First-principles data

DFT-r2SCAN run on RuSi64 [P-43m] finished: K0 = 98 GPa
r2SCAN+rVV10 run on CsNb3O6 [Cm] finished: K0 = 65 GPa